First-principles data

With r2SCAN+rVV10, we obtain for NaBiSn2Br8 (P2/m) an occupation n_6s per Bi atom of 2.0, an occupied Bi 6s band center relative to the valence band maximum of -10.37 eV, an occupation n_6p per Bi atom of 2.0, an occupation n_5s per Sn atom of 1.9, an occupied Sn 5s band center relative to the valence band maximum of -5.18 eV and an occupation n_5p per Sn atom of 1.4.